Calculated properties

[RPBE-D3//r2SCAN+rVV10] SiCl2 adsorbed on bare anatase TiO2(101), coverage 0.86 per nm², intact (remark: not checked against measurements; the gap nearly closes, so it's sensitive to the cell and method): adsorption energy, defined as E(adsorbate/surface) − E(surface) − E(free adsorbate) = -2.77 eV
[r2SCAN + a Boltzmann size-effect model] D022 TaAl₃ in I4/mmm, J ⟂ [010] within the (101) surface plane, single crystal, diffuse surfaces with p = 0, Strukturbericht D0_22 (remark: not checked against measurements; its bulk resistivity comes from a calculation that missed its lab check): ρ_film (5 nm, 295 K) = 76.3 μΩ cm, ρ_film (10 nm, 295 K) = 54.1 μΩ cm, ρ_film (20 nm, 295 K) = 40.9 μΩ cm
[rev-vdW-DF2] Zr atom at an interstitial site inside a suspended 1T-ZrS₂ monolayer (remark: a carrier spreads over the cell; such values missed their lab check): (+1/+2) double donor level above the valence band = 0.64 eV, (+1/+2) double donor level below the conduction band = 0.50 eV, position of the +2/+1 defect transition level relative to E_vac = -5.95 eV
[r2SCAN] cubic Sc2O3 in Ia-3, interstitial As: minimum As–O interatomic distance in charge state +5 = 1.85 angstrom, minimum As–O interatomic distance in charge state +3 = 1.78 angstrom, minimum As–O interatomic distance in charge state +1 = 2.05 angstrom
[r2SCAN+rVV10] amorphous SiO₂ surface bearing 4.1 OH groups per nm², reaction O-[C3H9Si]* + HfCp(OMe)3 → O-Hf(C5H5)(OMe)2* + [C3H9Si]OMe (HfCp(OMe)3 = (cyclopentadienyl)trimethoxohafnium) at a full inhibitor layer of (dimethylamino)trimethylsilane (bound by SiMe3(NMe2) + H* → SiC3H9* + C2H7N; 2.8 per nm²), less one molecule per cell,, 1.45 nm² supercell (remark: not checked against measurements; an unconfirmed saddle; one patch of a glass that a learned potential made; the slab has a lower form): transition-state level, with the zero of energy at the separated reactants = 0.92 eV, activation energy from the adsorbed state = 1.68 eV
[r2SCAN+rVV10] polar orthorhombic (Pca2_1) ZrO₂, Al on 3.12% of cation sites, Ga on 3.12% of cation sites, compensating O vacancies on 1.56% of O sites, at zero stress, one Zr₃₀AlGaO₆₃ SQS realization, spatially uniform switching, roles of polar and spacer layers exchanged (remark: this method missed its lab check; real films switch at far lower fields): intrinsic coercive field from the maximum slope of the switching path, forward = 5.8 MV/cm, intrinsic Ec from the steepest slope of the path (backward) = 3.4 MV/cm
[rev-vdW-DF2] the reaction MoO(acac)* → MoO* + acac* on Mo(110), acac: acetylacetonate (remark: this method missed its lab check; the barrier may be far too high, as the path may not begin at the reactant's lowest pose): activation barrier relative to the adsorbed reactant = 0.98 eV
[r2SCAN] amorphous GaZnO_x (Ga/Zn = 1/5), O atom (bonded to 4 Zn; 3.58 Å from the defect) at an O vacancy holding two H (charge 0; as two H on metals; the missing O was bonded to 4 Zn; nearest metals Zn at 1.7 Å, Zn at 1.8 Å, Zn at 2.8 Å, Zn at 2.9 Å and Zn at 3.7 Å) (remark: such values missed their lab check; a learned potential made the glass): ¹⁷O NMR quadrupolar coupling parameter C_Q = 1.61 MHz, quadrupolar asymmetry parameter ηQ = 0.89
[transition-state theory on HSE06-D3(BJ)//r2SCAN+rVV10] amorphous Al₂O₃ surface bearing 7.2 OH groups per nm², reaction [C4H9O3P]H* + HfCl4 → [C4H9O3P]HfCl3* + HCl at a full inhibitor layer of butylphosphonic acid (bound by BuPO3H2 + OH* → PC4H10O3* + H2O; 5.4 per nm²), less one molecule per cell,, cell footprint 1.11 nm², gas pressure set to 10 Pa (remark: not checked against measurements; a chelated product may be lower; one patch of a glass that a learned potential made; the reference layer relaxed to a lower form; the slab has a lower form; with estimated vibrations): base-10 logarithm of the reverse rate coefficient in s⁻¹ at 250 °C = 11.1
[ωB97M-V/C-PCM//B3LYP-D4] the aqueous cleavage of the Ge-Si bond of Ge(SiH3)3-SiH3 (a cluster model of SiGe) by HF, 3 further explicit waters, etchant at 1 mol/L, direct path with no adduct (remark: this method missed its lab check): reactant-complex free energy at 25 °C, referenced to the free reactants = 37.0 kJ/mol, G_rel of the TS (Ge–F formation + Ge–Si scission + 4 H transfers, 25 °C, zero at isolated reactants) = 216.8 kJ/mol, product-complex free energy at 25 °C, referenced to the free reactants = 40.4 kJ/mol
[r2SCAN+rVV10//rev-vdW-DF2] SiI₂CH₂CHCH₂* dissociation to SiICH₂CHCH₂* + I* on Si-terminated PtSi(011) (cell axes ordered b < a < c) (remark: not checked against measurements): reaction energy with each species adsorbed separately = -0.43 eV
[r2SCAN] amorphous InGaO_x (In/Ga = 1/1), O atom (bonded to 1 In and 3 Ga; 2.46 Å from the defect) at an O vacancy (charge 0; the missing O was bonded to 1 In and 2 Ga; nearest metals Ga at 1.5 Å, Ga at 1.6 Å, In at 2.3 Å, In at 3.5 Å and Ga at 3.6 Å) (remark: such values missed their lab check; a learned potential made the glass; includes a lasting rearrangement of the glass): ¹⁷O NMR quadrupolar coupling parameter C_Q = 3.00 MHz, quadrupolar asymmetry parameter ηQ = 0.43